Computed values

ordered Hf0.5Zr0.5O2 in I4_1md, no spin by r²SCAN -> G-modulus 103 GPa, E-modulus 268 GPa
STe2Zn3 in Cc by r2SCAN+rVV10 -> ΔH_f -0.65 eV/atom
Zr2Ru5Si3 in R-3m, (11-20) surface by r²SCAN -> surface energy 2.08 J m⁻²
GePtS in Pca2_1 by r2SCAN+rVV10 -> atomic volume 16.9 Å^3/atom
MnO7Sr3Ti in I4mm, (001) slab by r²SCAN -> surface energy 0.69 J m⁻²
GaNi2V in Fm-3m by r²SCAN -> ΔH_f -0.30 eV/atom
H4K2Zn in Pnma by HSE -> computed band gap E_g 5.26 eV
Hf3TiN2 in Amm2 by r²SCAN -> net magnetic moment μ 0.00 μB per atom
BaMg2Sb2 in P-3m1 by HSE -> computed band gap E_g 1.36 eV
LiPrGe2 in Pnma, (101) surface by r²SCAN -> surface energy 0.93 J m⁻²
Co2GaGe in Fm-3m by r²SCAN -> highest magnetic moment on any atom 0.83 μ_B, saturation magnetization 0.36 T, magnitude of the spin polarisation P at the Fermi energy 27 %, energy gain of the FM state over the most stable alternative spin configuration 50 meV per magnetic atom
GaTe2Y3 in Immm by r²SCAN -> G-modulus 35 GPa, E-modulus 89 GPa